Calculated properties

We ran HSE06 hybrid DFT on AlCd2CuS4 in I-4 and found that its calculated smallest direct gap is 2.22 eV, its calculated energy gap including spin-orbit interaction is 2.21 eV, its mass density is 4.22 g cm⁻³ and its energy relative to the most stable decomposition products is 9 meV atom⁻¹.
We ran r2SCAN meta-GGA on Ga3Ni4Ge in R3 and found that its mean energy for a set of vacant lattice sites is 0.77 eV.
We ran r2SCAN meta-GGA on Ni15Co4Ta in P4/mmm and found that its rigidity modulus is 92 GPa and its E-modulus is 242 GPa.
When the point defect He_i in Fe2GeSi in P4/mmm is calculated with r2SCAN meta-GGA, the He–host binding energy for a single guest atom is -5.38 eV, the relaxation volume Ω_rel of an interstitial helium atom is 28.4 Å3 and the change in total magnetic moment of the cell on adding one He atom is 2.7 Bohr magnetons.
When Ti on Sn's site in MgBeSn2As4 in I-4 is calculated with r2SCAN+rVV10, against HSE06's band edges, the defect acceptor level above the valence band edge is 1.06 eV and the min(E_T − E_V, E_C − E_T) for the deepest defect level is 0.20 eV.
When BiNaSe2 (21-34) in R-3m is calculated with r2SCAN meta-GGA, the surface energy γ is 0.36 J/m².
We ran r2SCAN meta-GGA on Ta16HfAl7O48 in Fmmm and found that its volume per atom is 10.9 Å^3/atom.
We ran r2SCAN meta-GGA on Ag4La3Si4 in Immm and found that its calculated electronic band gap is 0.00 eV.
When SnRbTe3 in P-1 is calculated with HSE06 hybrid DFT, the calculated smallest direct gap is 1.38 eV.
When SnRh2Ge in P21/c is calculated with r2SCAN meta-GGA, the rigidity modulus is 63 GPa and the E-modulus is 166 GPa.
When Cd2OS in I-42d is calculated with r2SCAN meta-GGA, the volume per atom is 20.3 Å^3/atom.
We ran r2SCAN meta-GGA on Cu2GeO3 in Cc and found that its mass density is 5.52 g cm⁻³, its energy relative to the most stable decomposition products is 182 meV atom⁻¹ and its cohesive energy is 4.35 eV per atom.